GaN (wurtzite), Mg content 16.7% and Zr content 16.7% of cation sites, zero stress, one Ga₃₂Mg₈Zr₈N₄₈ special quasirandom structure (SQS); PBEsol (remark: not checked against measurements); low-frequency dielectric constant for E ⊥ c, clamped cell: 11.37; c-axis static dielectric constant, strain-clamped: 14.30
gaseous GeHEt3, name: triethylgermane; ωB97M-V//ωB97X-D3(BJ) (remark: not checked against measurements); IP_vert: 9.55 eV; adiabatic ionization energy: 8.60 eV
amorphous SiBCN with 8% H and one added Na atom, εF = Eg/2, referenced to the VBM; HSE06 on r2SCAN geometries (remark: not checked against measurements; the glass is a bond-switching model; the guest binds to a flaw of the glass in some cells); energetically favoured charge state: 1 e
adsorbed HF on bare Pd(111), 0.95 intact molecules per nm²; vdW-DF2 (remark: the same calculation in r2SCAN+rVV10 missed its lab check); adsorption energy, defined as E(adsorbate/surface) − E(surface) − E(free adsorbate): -0.17 eV
amorphous HfO₂ with 6.7 OH per nm², carrying the product of O-H* + MoO₂Cl₂ → O-MoO₂Cl* + HCl, H2 adsorbed, in-plane cell area 1.19 nm², pressure of the gas 10 Pa; transition-state theory on HSE06-D3(BJ)//r2SCAN+rVV10 (remark: not checked against measurements; one patch of a glass that a learned potential made); log10 of the fractional coverage of physisorbed or chemisorbed intact molecules in equilibrium with the gas at 250 °C, not counting reactions: -7.1
reaction Ti(N(CH3)2)(Cp)* → Ti(N(CH3)2)* + (Cp)* on Al-terminated γ-TiAl(110); optB88-vdW//rev-vdW-DF2 (remark: the same calculation in rev-vdW-DF2 missed its lab check); transition-state energy relative to the adsorbed reactant: 2.02 eV
substrate-free Hf₀.₅Zr₀.₅O₂ film 6 cation layers thick, cut parallel to the (-111) plane of the monoclinic P21/c crystal, Hf and Zr in alternate planes, bare, doped with 1 Ti for Hf per 44 Å² cell, dopants in the outermost cation layer; one-shot HSE06 on r2SCAN+rVV10 orbitals and geometries (remark: not checked against measurements; the k-mesh can miss a band edge); IE (dopant-side face): 7.76 eV; ionisation potential of the surface furthest from the dopants: 7.59 eV; electron affinity of the surface near the dopants: 2.65 eV; electron affinity χ on the far side of the film: 2.48 eV; calculated energy gap (counting any surface states): 5.11 eV
gas-phase reaction W(nPr)Cl5 → WCl5 + nPr; PBE0-D3(BJ) (remark: spin-orbit coupling is treated only roughly); BDE at 298 K: 93.1 kJ mol⁻¹; ΔS of reaction at T = 298 K and p = 1 bar: 204 J/(mol K)
SiCl3F adsorbed on Si-terminated MnP-type RhSi(011) (axes b < a < c); detailed balance with unit sticking on optB88-vdW//rev-vdW-DF2 (remark: the same calculation in rev-vdW-DF2 missed its lab check on binding energies); desorption rate constant at 200 °C, log10(k/s⁻¹): 11.0; desorption rate constant at 300 °C, log10(k/s⁻¹): 11.7; desorption rate constant at 400 °C, log10(k/s⁻¹): 12.3
reaction Co(tmeda)Cl* → CoCl* + tmeda* on Co/Si-terminated CoSi(100) precovered with 15.4 Si per nm², 1.56 nm² cell, tmeda: tetramethylethylenediamine; r2SCAN+rVV10//rev-vdW-DF2 (remark: the same calculation in rev-vdW-DF2 missed its lab check on clean surfaces' barriers; the surface itself rearranges; an adsorbed state may be short-lived; the saddle has no imaginary mode on a rigid slab; the layer is metastable; a lower path, on which other bonds change too, may exist; DFT didn't follow the whole path; the saddle is mainly another motion than the bond's breaking; the slab's lower magnetic state isn't used); transition-state energy relative to the adsorbed reactant: 1.32 eV
(OH + H)/Si(100)-(2×1) (one pair per dimer, all OH on one side of the row), Mg atom (bonded to 10 C, and to O of the surface) of intact adsorbed MgCp2, adsorbed at a surface density of 0.85 × 10¹⁴ per cm²; r2SCAN ΔSCF on r2SCAN+rVV10 geometries (remark: its lab check passed, but had no case like this; its calibration, in a metal, may not carry over); Mg 2p3/2 core-level binding energy (CLBE, from the surface's pre-adsorption vacuum level, aligned to one measured peak): 55.40 eV
Mg in place of Ti at the 180° domain wall on (100) in tetragonal PbTiO3, with a and b clamped to SrTiO3, charge -2, defect at (0.5, 0.5, 0.5) of the non-polar parent's cell, one defect per 65 Å² of wall; PBEsol on r2SCAN+rVV10 geometries (remark: not checked against measurements; uncorrected for its images' field, which can attract the wall); energy of attraction between the defect and the domain wall (negative if they repel): 0.171 eV; absolute value of the defect energy difference between the two domains: 0.000 eV
La interstitial in hydrogenated amorphous silicon (a-Si:H, 10 at.% H), mean of per-cell minimum-energy sites; r²SCAN (remark: not checked against measurements; a learned potential made the glass); trap level Et − Ev (3+/+): 0.07 eV
clean Si(001) 2×1, reaction SiH3CH3(g) → SiH2CH3* + H* (dissociative adsorption; SiH2CH3 goes to the Ge atom and H to the Si atom) at neighbouring atoms of two dimers in one row (bare Si and bare Ge), surface cell area 2.36 nm²; transition-state theory on rev-vdW-DF2//r2SCAN+rVV10 (remark: r2SCAN+rVV10 missed its lab check on barriers; a state with two lone dangling bonds may have a lower, spin-polarized form); lg(r/s⁻¹) per free surface site, gas → TS, 1 Torr, 400 °C: 1.2; lg(r/s⁻¹) per free surface site, gas → TS, 1 Torr, 600 °C: 1.4; lg(r/s⁻¹) per free surface site, gas → TS, 1 Torr, 800 °C: 1.6; lg(r/s⁻¹) per free surface site, gas → TS, 1 Torr, 1000 °C: 1.7; log10 of the rate constant in s⁻¹ from the adsorbed state at 400 °C: 8.2; log10 of the rate constant in s⁻¹ from the adsorbed state at 600 °C: 9.1
the Σ37 (743)[-111] symmetric tilt grain boundary in CsCl-type IrAl; r²SCAN (remark: not checked against measurements; may depend on the cell's size); EGB: 1.193 J/m^2; areal excess volume: 0.30 Å
reaction Ti(CH3)2Cp2* → Ti(CH3)2(Cp)* + (Cp)* on Al-terminated Al3Ti(110); harmonic transition-state theory on r2SCAN+rVV10//rev-vdW-DF2 (remark: the same calculation in rev-vdW-DF2 missed its lab check on barriers; may include the slab's own magnetism; it probably has a faster way to split; only an estimate, as no saddle converged); log₁₀ of the forward rate constant kf (s⁻¹) at 200 °C: -4.6; log₁₀ of the forward rate constant kf (s⁻¹) at 300 °C: -1.2; log₁₀ of the forward rate constant kf (s⁻¹) at 400 °C: 1.2; log₁₀(k_−1/s⁻¹), reverse step, per site with θ = 1 for each reacting adsorbate, T = 300 °C: -6.2; log10 of the reaction probability per gas-surface collision at 300 °C: -13.0
the reaction SiH3N(C(CH3)(NCH(CH3)2))(CH(CH3)2)* → SiH2N(C(CH3)(NCH(CH3)2))(CH(CH3)2)* + H* on Ni/Si-terminated NiSi(111); RPBE//rev-vdW-DF2 (remark: not checked against measurements); energy change of the surface reaction, each species adsorbed on its own: -1.53 eV
amorphous indium gallium zinc oxide with an atomic ratio of In:Ga:Zn = 4:1:1, In atom (neighbours O at 2.12, 2.14, 2.15, 2.19 and 2.21 Å; H at 1.95 Å; nearest metal Ga at 3.09 Å; 1.95 Å from the defect) at an O vacancy holding one H (charge +1; as H on metal; the missing O was bonded to 3 In and 1 Ga; nearest metals In at 2.2 Å, In at 2.3 Å, Zn at 2.8 Å, In at 2.8 Å and Ga at 3.3 Å); LAK on r2SCAN geometries (remark: such values missed their lab check, which had only other elements; a learned potential made the glass); ¹¹⁵In nuclear quadrupole coupling constant (C_Q): 66 MHz; asymmetry parameter η of the electric field gradient tensor: 0.59
low-cristobalite SiO₂ (101) facet terminated by single silanols at 4.9/nm², N atom (in Cl2H2NSi; bonded to 2 H and Si; accepting an H bond from O, donating an H bond to O) of the adsorbed product of the step O-SiCl3* + NH3 → O-SiCl2(NH2)* + HCl (earlier: SiCl4 binds at O-H and loses Cl as HCl), adsorbed at a surface density of 0.61 × 10¹⁴ per cm²; HSE06 ΔSCF on r2SCAN+rVV10 geometries (remark: its lab check passed, but had no case like this; the product may have lower forms); N 1s core-level binding energy (CLBE, from the surface's pre-adsorption vacuum level, aligned to one measured peak): 405.07 eV
reaction acac* → CH₃CCHC(CH₃)O* + O* on Al/Rh-terminated RhAl(110), acac: acetylacetonate; harmonic transition-state theory on optB88-vdW//rev-vdW-DF2 (remark: the same calculation in rev-vdW-DF2 missed its lab check on barriers); log₁₀ of the forward rate constant kf (s⁻¹) at 200 °C: 9.9; log₁₀ of the forward rate constant kf (s⁻¹) at 300 °C: 10.4; log₁₀ of the forward rate constant kf (s⁻¹) at 400 °C: 10.7; log₁₀(k_−1/s⁻¹), reverse step, per site with θ = 1 for each reacting adsorbate, T = 300 °C: 7.7
a 6-atom Ti cluster on monolayer WS2; r2SCAN+rVV10 (remark: this method missed its lab check; reactions weren't searched for, so a lower one may exist); energy of the configuration with broken surface bonds relative to the lowest-energy intact one: -5.42 eV
CH₃ loss from Si(CH₃)₂(OC(CH₃)(CHC(CH₃)(O)))* to give Si(CH₃)(OC(CH₃)(CHC(CH₃)(O)))* and CH₃* on Ru(0001); optB88-vdW//rev-vdW-DF2 (remark: the same calculation in rev-vdW-DF2 missed its lab check); transition-state energy relative to the adsorbed reactant: 0.29 eV
interstitial O in amorphous In-Ga-Zn oxide (In:Ga:Zn = 1:1:4), at a site where it rests at charge 0 as a peroxide ion, with O bonded to Zn at 2.02 Å, Zn at 2.06 Å, In at 2.62 Å, and O bonded to Zn at 2.03 Å, Zn at 2.05 Å, Zn at 2.10 Å; HSE06 (remark: a learned potential made the glass; not checked against measurements, and a related check on crystals missed; the RPA puts such levels lower in energy; one site in one model); trap depth Ec − Et (0/2-): 0.70 eV
β-Si₃N₄(0001) surface terminated with 6.0 NH₂ and 6.0 NH per nm², band of the Si-N stretch of NH2 bonded to Si (mixed with the motion of the slab's own bonds; 4 modes per cell) at the reacting site before the step N-H* + MoF6 → N-MoF5* + HF, 1.5 nm² supercell; PBEsol (remark: not checked against measurements; rough, from few k-points); IR intensity per cell summed over both in-plane directions: 480 km/mol
Y₂Ni₂Ga [Immm], structure optimized with r2SCAN, axes chosen so that c > b > a; LAK; product of bulk resistivity and electron mean free path for current along a, with constant mean free path: 10.5 ×10⁻¹⁶ Ω m²; ρ₀λ product along b (constant mean free path approximation): 29.3 ×10⁻¹⁶ Ω m²; c-axis ρ₀λ figure of merit in the constant-mean-free-path approximation: 13.8 ×10⁻¹⁶ Ω m²; ρλ product (constant mean free path, from the direction-averaged conductivity): 14.8 ×10⁻¹⁶ Ω m²
gaseous InMe2(nBu), name: butyldimethylindium; ωB97X-D3(BJ); Hirshfeld charge on In: 0.57 e; Hirshfeld fragment charge per coordinated methyl group: -0.20 e; Hirshfeld charge on the butyl ligand: -0.16 e
the reaction Ru(acac)2(CO)2(g) + SiCl4(g) + 9 H2(g) → RuSi(s) + 5 C2H4(g) + 2 CO(g) + 4 HCl(g) + 4 H2O(g), acac: acetylacetonate; RPBE//rev-vdW-DF2 (remark: this method missed its lab check, putting depositions too far uphill); ZPE-uncorrected reaction energy (electronic energies only): 2.64 eV; ΔG at 200 °C with each gas at 1 bar: -0.61 eV; ΔG at 300 °C with each gas at 1 bar: -1.43 eV; ΔG at 400 °C with each gas at 1 bar: -2.22 eV
amorphous In-Ga-Zn oxide (In:Ga:Zn = 4:2:3), 16 Ga atoms, defect-free, quenched sample 3; r²SCAN (remark: such values missed their lab check; a learned potential made the glass); absolute gallium-71 quadrupolar coupling C_Q averaged over all gallium atoms: 15.2 MHz; mean gallium-71 quadrupolar coupling magnitude C_Q for the 12 atoms with 4 oxygen nearest neighbours: 15.0 MHz; mean gallium-71 quadrupolar coupling magnitude C_Q for the 4 atoms with 5 oxygen nearest neighbours: 16.0 MHz
InAs, C atom occupying an In lattice site (CIn), q = +1, defect density 1×10²⁰ cm⁻³, without phonon-carrier scattering; r2SCAN + T-matrix and Boltzmann transport (remark: this method missed its lab check on dopants that give free carriers; the defect's scattering is probably a little low; the host's gap nearly or wholly closes in this functional); lattice thermal conductivity κL at 300 K for a boundary mean free path of 20 nm: 2.54 W/mK; lattice thermal conductivity κL at 300 K for a boundary mean free path of 100 nm: 4.93 W/mK; lattice thermal conductivity κL at 300 K for a boundary mean free path of 1000 nm: 9.43 W/mK
electron-induced dipolar dissociation of gaseous SiCl₃(O₂CH) into Cl⁻ and SiCl₂(O₂CH)⁺; B2GP-PLYP-D3(BJ)//ωB97X-D3(BJ) (remark: not checked against measurements); thermochemical threshold at 0 K: 7.91 eV
amorphous indium gallium zinc oxide with an atomic ratio of In:Ga:Zn = 2:2:1, Ga atom (bonded to 4 O at 1.79 to 1.94 Å), non-defective cell, melt-quench realization 1; HSE06 on r2SCAN geometries (remark: such values missed their lab check; a learned potential made the glass); NQCC C_Q for Ga-71: 22.2 MHz
F atom loss from gaseous SiFI to form SiI; ωB97M-V//ωB97X-D3(BJ) (remark: not checked against measurements); BDE(0 K): 6.22 eV